{"formula": "gaseous IrHF2", "case": "name: difluorohydridoiridium", "xc": "ωB97M-V//ωB97X-D3(BJ)", "ΔE_relax (cation, neutral geometry → cation geometry) [eV]": -0.07, "anion relaxation energy (E_relaxed − E_neutral geometry) [eV]": -0.33}
{"formula": "single gas-phase pair of neutral Y and Pd atoms", "case": "lowest-lying state found, unrestricted orbitals", "xc": "scalar-relativistic r2SCAN", "net number of unpaired electrons at 0.8 Å": 1, "net number of unpaired electrons at 0.9 Å": 1, "net number of unpaired electrons at 1 Å": 1, "net number of unpaired electrons at 1.1 Å": 1, "net number of unpaired electrons at 1.2 Å": 1, "net number of unpaired electrons at 1.3 Å": 1}
{"formula": "SiCl3OC(CH3)(CHC(CH3)(O))/NiSi(111) (Ni/Si termination)", "xc": "r2SCAN+rVV10//rev-vdW-DF2", "remark": "the same calculation in rev-vdW-DF2 missed its lab check; a lower, chelated state may have been missed", "adsorption energy, with more negative values meaning stronger binding [eV]": -2.36, "E_form relative to CH4, H2O, SiH4, HCl and H2 gases [eV]": 0.67}
{"formula": "the aqueous cleavage of the Si-Si bond of SiH(SiH3)F-SiH3 (a cluster model of silicon) by water", "case": "3 further explicit waters, in pure water, associative path", "xc": "r2SCAN-D4/SMD//B3LYP-D4", "remark": "this method missed its lab check", "Gibbs free energy of the reactant complex relative to the separated reactants at 25 °C [kJ mol⁻¹]": 17.6, "Gibbs free energy of the intermediate (adduct) relative to the separated reactants at 25 °C [kJ mol⁻¹]": 60.6, "second transition-state free energy at 25 °C for silicon–silicon bond cleavage with 2 hydrogen transfers, referenced to infinitely separated reactants [kJ mol⁻¹]": 82.9, "ΔG of the product complex vs. separated reactants (25 °C) [kJ mol⁻¹]": -78.8}
{"formula": "baddeleyite-type HfO2", "case": "defect pair of N in an interstitial position and Sn substituting for Hf, charge -3, on the O site with 3 Hf at 2.04 to 2.14 Å, atom: N with 3 Hf at 2.12 to 2.24 Å, 1 Sn at 2.14 Å and 5 O at 2.45 to 2.74 Å, part of the defect", "xc": "r²SCAN", "QTAIM atomic charge of N in the ground state [e]": -1.58}
{"formula": "the aqueous equilibrium [Sc(H2O)7]³⁺ + NH3 ⇌ [Sc(NH3)(H2O)7]³⁺", "xc": "ωB97M-V/SMD//B3LYP-D4 with no outer waters", "remark": "this method missed its lab check; the method's mean absolute error on like measurements is 8.1 log units", "common logarithm of the equilibrium binding constant at 25 °C": 1.8, "standard reaction Gibbs energy at 25 °C [kJ mol⁻¹]": -10.5}
{"formula": "S on a Ni site at the Σ7 (321)[-111] symmetric tilt grain boundary of CsCl-structured NiAl", "case": "one segregated atom for every 0.92 nm² of boundary", "xc": "r²SCAN", "remark": "not checked against measurements", "minimum segregation energy over all sites, relative to a substitutional site in bulk NiAl (negative if bound) [eV]": -1.66}
{"formula": "a-InGaZnO (In:Ga:Zn = 10:1:1)", "case": "O atom (bonded to 4 In; 3.42 Å from the defect) at an O vacancy holding one H (charge -1; as H on metal; the missing O was bonded to 3 In; nearest metals In at 2.1 Å, In at 2.2 Å, In at 2.4 Å, Ga at 2.9 Å and In at 3.5 Å)", "xc": "HSE06 on r2SCAN geometries", "remark": "such values missed their lab check; a learned potential made the glass; it may ionize in a larger cell; metals trap two of the electrons, and in HSE06 such forms are almost never as stable as charge +1; includes a lasting rearrangement of the glass", "oxygen-17 quadrupolar coupling C_Q [MHz]": 2.30}
{"formula": "bare Ru(0001) surface", "case": "reaction MoO2Cl2 → MoOCl2* + O* at a full inhibitor layer of pyridine (bound by pyridine → pyridine*; 2.5 per nm²), in-plane cell area 1.57 nm², pressure of the gas 10 Pa", "xc": "transition-state theory on r2SCAN+rVV10", "remark": "not checked against measurements; the product can fall back, so it assumes a further step that takes 1 s; with estimated vibrations", "log10(r_net / s⁻¹) per site at 250 °C, competing reactions neglected": -9.7, "log10(r_net / s⁻¹) per site at 400 °C, competing reactions neglected": -7.6, "log10(r_net / s⁻¹) per site at 550 °C, competing reactions neglected": -6.2}
{"formula": "Au", "sg": "Fm-3m", "case": "1/6[11-2](111) slip", "xc": "r²SCAN", "slip vector magnitude [angstrom]": 1.684}
{"formula": "cyclo[CCCHCHCH]* → CCHCHCHC* on Mo(110)", "xc": "rev-vdW-DF2", "breaking C–C bond length in the transition state [angstrom]": 1.97, "imaginary frequency of the transition state (magnitude, rigid slab) [cm⁻¹]": 401, "net Bader charge on the adsorbate in the activated complex [e]": -1.52, "ZPVE correction to the forward barrier height [eV]": -0.09}
{"formula": "amorphous SiO2 surface at a coverage of 4.1 OH per nm²", "case": "surface O atom (bonded to H and Si, and to Nb of the adsorbate; donating an H bond to O; 0.1 Å below the adsorbate-free surface's top heavy atom) beside intact adsorbed NbCl5, coverage = 0.69/nm2", "xc": "r2SCAN+rVV10", "remark": "one small patch, and a learned potential made the glass; the surface is metastable, as it has a lower form", "oxygen–hydrogen bond length [angstrom]": 1.01, "oxygen–silicon bond length [angstrom]": 1.64, "distance from surface O to the bonded Nb atom of the adsorbate [angstrom]": 2.28, "H···A contact length of the donated hydrogen bond (A = O) [angstrom]": 1.53}
{"formula": "an isolated pair of neutral Sb and Ir atoms", "case": "lowest electronic state found, classical scattering by the repulsive part of the potential, by centre-of-mass energy", "xc": "scalar-relativistic ωB97M-V", "remark": "not checked against measurements", "elastic momentum-transfer cross section Q_m at 100 eV [Å²]": 5.67, "elastic momentum-transfer cross section Q_m at 300 eV [Å²]": 3.75, "elastic momentum-transfer cross section Q_m at 1000 eV [Å²]": 2.16, "elastic momentum-transfer cross section Q_m at 3000 eV [Å²]": 1.22}
{"formula": "2×1 reconstruction of the clean Ge(001) surface", "case": "reaction C (second layer) + Ge (top layer) → C (top layer) + Ge (second layer) (direct exchange between the top two layers; the two bonded atoms swap places directly, with no adatom or vacancy to help), 2.56 nm² simulation cell", "xc": "r2SCAN+rVV10", "change in activation barrier due to zero-point energy [eV]": -0.02, "ZPE correction to the reaction energy [eV]": 0.02}
{"formula": "a-InGaZnO4", "case": "In atom (bonded to 5 O; 3.55 Å from the defect) at an O vacancy (charge 0; the missing O was bonded to 2 In and 1 Ga; nearest metals Ga at 1.7 Å, In at 1.9 Å, In at 2.7 Å, In at 3.5 Å and In at 3.6 Å)", "xc": "LAK on r2SCAN geometries", "remark": "such values missed their lab check, which had only other elements; a learned potential made the glass", "¹¹⁵In quadrupolar coupling constant C_Q [MHz]": 132}
{"formula": "gamma-InSe", "sg": "R3m", "case": "interstitial As", "xc": "DD-RSH-CAM", "remark": "a lower state may be missing; this method missed its lab check", "highest stable charge state [e]": 1, "lowest stable defect charge state [e]": -1}